We ran r2SCAN+rVV10 on Ca2ZnSb2 (Cmc21) and found that its average Ca Bader charge is 1.40 e, its average Zn Bader charge is 0.17 e and its average Sb Bader charge is -1.49 e.
When Fr2KYI6 (Fm-3m) is calculated with r2SCAN+rVV10, the average Fr Bader charge is 0.88 e, the average K Bader charge is 0.80 e, the average Y Bader charge is 1.98 e and the average I Bader charge is -0.76 e.
When Na2Ca2(CO3)3 (Amm2) is calculated with r²SCAN, the average Na Bader charge is 0.90 e, the average Ca Bader charge is 1.65 e, the average C Bader charge is 2.36 e and the average O Bader charge is -1.35 e.
We ran r²SCAN on BaCaPd2Al4 (Amm2) and found that its average Ba Bader charge is 1.14 e, its average Ca Bader charge is 1.40 e, its average Pd Bader charge is -2.97 e and its average Al Bader charge is 0.85 e.
When ScHf2Zr4 (R-3m) is calculated with r²SCAN, the average Sc Bader charge is 0.96 e, the average Hf Bader charge is -0.15 e and the average Zr Bader charge is -0.10 e.
We ran r²SCAN on ZrTiFe2 (P4/mmm) and found that its average Zr Bader charge is 1.19 e, its average Ti Bader charge is 1.18 e and its average Fe Bader charge is -1.18 e.
We ran r²SCAN on Sc2Mg3Cu4 (P-3m1) and found that its average Sc Bader charge is 1.45 e, its average Mg Bader charge is 1.47 e and its average Cu Bader charge is -1.83 e.
When BaAg2SnSe2S2 (C2) is calculated with r2SCAN+rVV10, the average Ag Bader charge is 0.32 e, the average Ba Bader charge is 1.52 e, the average Sn Bader charge is 1.44 e, the average Se Bader charge is -0.83 e and the average S Bader charge is -0.97 e.
We ran r²SCAN on Ti4WAu3 (P4/mmm) and found that its average Ti Bader charge is 1.35 e, its average W Bader charge is -1.23 e and its average Au Bader charge is -1.39 e.
When γ-Ni2Zn11 is calculated with r²SCAN, the average Ni Bader charge is -0.39 e and the average Zn Bader charge is 0.07 e.
When CaIn2Ga (I4/mmm) is calculated with r²SCAN, the average Ca Bader charge is 1.31 e, the average In Bader charge is -0.36 e and the average Ga Bader charge is -0.60 e.
We ran r²SCAN on La3Ru2Cu4 (C2/m) and found that its average La Bader charge is 1.44 e, its average Ru Bader charge is -1.11 e and its average Cu Bader charge is -0.53 e.
We ran r2SCAN+rVV10 on Ba2Au2Bi3 (C2/m) and found that its average Ba Bader charge is 1.25 e, its average Au Bader charge is -0.90 e and its average Bi Bader charge is -0.24 e.
We ran r²SCAN on Pt13Ag3 (Amm2) and found that its average Pt Bader charge is -0.07 e and its average Ag Bader charge is 0.30 e.
When C10H8CdN2O2S2 (P21/c) is calculated with r2SCAN+rVV10, the average N Bader charge is -0.70 e, the average H Bader charge is 0.10 e, the average Cd Bader charge is 1.13 e, the average C Bader charge is 0.13 e, the average O Bader charge is -0.67 e and the average S Bader charge is -0.24 e.
When FrYZnPo3 (Cmcm) is calculated with r2SCAN+rVV10, the average Fr Bader charge is 0.76 e, the average Y Bader charge is 1.81 e, the average Zn Bader charge is 0.42 e and the average Po Bader charge is -1.00 e.
When TlP15 (P-1) is calculated with r2SCAN+rVV10, the average Tl Bader charge is 0.56 e and the average P Bader charge is -0.04 e.
When Zr6InAl (P4/mmm) is calculated with r²SCAN, the average Zr Bader charge is 0.46 e, the average In Bader charge is -1.48 e and the average Al Bader charge is -1.27 e.
We ran r²SCAN on TiTaCuAu (P4mm) and found that its average Ti Bader charge is 1.31 e, its average Ta Bader charge is 0.24 e, its average Cu Bader charge is -0.39 e and its average Au Bader charge is -1.15 e.
We ran r²SCAN on ScCoCuGa (F-43m) and found that its average Sc Bader charge is 1.47 e, its average Co Bader charge is -0.56 e, its average Cu Bader charge is -0.64 e and its average Ga Bader charge is -0.27 e.
We ran r2SCAN+U+rVV10 on Cu5PtCl12 (C2/m) and found that its average Cu Bader charge is 0.88 e, its average Pt Bader charge is 1.06 e and its average Cl Bader charge is -0.45 e.
When Y3Zn8In (R3m) is calculated with r²SCAN, the average Y Bader charge is 1.48 e, the average Zn Bader charge is -0.53 e and the average In Bader charge is -0.19 e.
We ran r2SCAN+U on FeAlIrO6 (P-31c) and found that its average Fe Bader charge is 2.00 e, its average Al Bader charge is 2.59 e, its average Ir Bader charge is 2.27 e and its average O Bader charge is -1.14 e.
When Ca2Ru12P7 (P-6) is calculated with r²SCAN, the average Ca Bader charge is 1.38 e, the average Ru Bader charge is -0.04 e and the average P Bader charge is -0.33 e.
When Sc4IrCu2Ga (R-3m) is calculated with r²SCAN, the average Sc Bader charge is 1.52 e, the average Ir Bader charge is -2.45 e, the average Cu Bader charge is -1.08 e and the average Ga Bader charge is -1.48 e.
When Ta3Mn2Rh (P4/mmm) is calculated with r²SCAN, the average Ta Bader charge is 0.85 e, the average Mn Bader charge is -0.70 e and the average Rh Bader charge is -1.16 e.
We ran r²SCAN on pyrochlore Dy2Tc2O7 and found that its average Dy Bader charge is 2.23 e, its average Tc Bader charge is 2.14 e and its average O Bader charge is -1.25 e.
When NaLa2NpO6 (P2_1/c) is calculated with r2SCAN+U, the average Na Bader charge is 0.88 e, the average La Bader charge is 2.14 e, the average Np Bader charge is 2.62 e and the average O Bader charge is -1.30 e.
When Mg3RhZn8 (R3m) is calculated with r²SCAN, the average Mg Bader charge is 1.58 e, the average Rh Bader charge is -0.97 e and the average Zn Bader charge is -0.47 e.
We ran r²SCAN on CrAs2 (C2/m) and found that its average Cr Bader charge is 0.91 e and its average As Bader charge is -0.45 e.
When BaSr2Pt2 (P4/mbm) is calculated with r²SCAN, the average Ba Bader charge is 0.69 e, the average Sr Bader charge is 1.29 e and the average Pt Bader charge is -1.63 e.
When Rb2ThI2Cl4 (I4/mmm) is calculated with r2SCAN+rVV10, the average Rb Bader charge is 0.88 e, the average Th Bader charge is 2.47 e, the average I Bader charge is -0.65 e and the average Cl Bader charge is -0.73 e.